Ta2Co2AlSb [I-42d, No. 122] / GGA-PBEsol / E_f: -0.40 eV/atom
ordered ZrMo0.75W0.25Si [C2/m, No. 12] / PET-MAD-S 1.6 (machine-learned potential) / E_f: -0.66 eV/atom
BaCaZn [P4/mmm, No. 123] / r2SCAN+SOC (remark: doubtful: it includes the strain energy of another functional's geometry) / E_f: -0.12 eV/atom
Sc7SnGeTe2 [Cm, No. 8] / GGA-PBEsol / E_f: -0.82 eV/atom
Rb6Li2Ag4Bi3Sb [Cm, No. 8] / MACE-MPA-0 (machine-learned potential) (remark: doubtful: it relaxed to a cell whose proportions differ from the given one's by over 8%) / E_f: -0.28 eV/atom
NbV5C4 [P4/m, No. 83] / r2SCAN-L / E_f: -0.32 eV/atom
Pt3NiAl5 [P3m1, No. 156] / MS-B86bl (remark: doubtful: it includes the strain energy of another functional's geometry) / E_f: -0.75 eV/atom
Al2AsN [Cm, No. 8] / r²SCAN / E_f: -0.92 eV/atom
ordered Fr4Hf0.5Zr0.5Te4 [Amm2, No. 38] / GGA-PBEsol / E_f: -0.96 eV/atom
ordered Zr0.5Ti0.5Ag4 [C2/m, No. 12] / SevenNet-l3i5 (machine-learned potential) / E_f: 0.01 eV/atom
HfTi6Sn4 [R-3m] / PET-OMat-S (machine-learned potential) / E_f: -0.36 eV/atom
Sc4PAsBiSb [Imma, No. 74] / PET-OMat-S (machine-learned potential) / E_f: -1.06 eV/atom
Mn4Co8SnPb3 [Pm-3m, No. 221] / GGA-PBEsol / E_f: 0.15 eV/atom
ordered Ta0.25Nb0.75Ni4Al [P-43m, No. 215] / GGA-PBEsol / E_f: -0.34 eV/atom
ordered Cd0.2Zn0.8Se0.4Te0.6 [R3m, No. 160] / TM (remark: doubtful: it includes the strain energy of another functional's geometry) / E_f: -0.40 eV/atom
Cs2SnBr4I2 [I4/mmm, No. 139] / rSCAN (remark: doubtful: it includes the strain energy of another functional's geometry) / E_f: -1.41 eV/atom
VNbO4 [Cmm2] / GAM (remark: doubtful: it includes the strain energy of another functional's geometry) / E_f: -2.04 eV/atom
AlGaSSe2 [Cc, No. 9] / r²SCAN / E_f: -0.91 eV/atom
ZrMoWO8 [Cc, No. 9] / MS0 (remark: doubtful: it includes the strain energy of another functional's geometry) / E_f: -2.51 eV/atom
CsCdInP2 [C2/m] / GGA-PBEsol / E_f: -0.28 eV/atom
MgTi2C [R3m, No. 160] / r²SCAN / E_f: -0.57 eV/atom
Co2Pd3Mn4 [C2/m, No. 12] / GGA-PBEsol / E_f: 0.11 eV/atom
V4Se3S [Pm] / vdW-DF-C09 (remark: doubtful: it includes the strain energy of another functional's geometry) / E_f: -0.76 eV/atom
K2OsBr6 [C2/m, No. 12] / GGA-PBEsol / E_f: -1.02 eV/atom
Fe2Ga3 [P-3m1] / optB86b-vdW (remark: doubtful: it includes the strain energy of another functional's geometry) / E_f: -0.15 eV/atom
MgSnAt4 [C2/m], sheet, 1 layer / r2SCAN+D3(BJ) / E_f: -0.86 eV/atom
ordered Cd0.4Zn0.6S0.2Te0.8 [R3m, No. 160] / LDA (remark: doubtful: it includes the strain energy of another functional's geometry) / E_f: -0.40 eV/atom
Cd5HgS3Se3 [Cm, No. 8] / r²SCAN / E_f: -0.68 eV/atom
MnTa2S6 [C2/m, No. 12], two-dimensional structure, 1 layer thick / LDA (remark: doubtful: it includes the strain energy of another functional's geometry) / E_f: -0.95 eV/atom
Sr4CaCdPNBi2 [P4mm, No. 99] / GGA-PBEsol / E_f: -0.81 eV/atom
AlIn5Ga6O18 [P1, No. 1] / r²SCAN / E_f: -1.95 eV/atom
Ru2Co5Cu5 [P3m1, No. 156] / r2SCAN+rVV10 (remark: doubtful: it includes the strain energy of another functional's geometry) / E_f: 0.14 eV/atom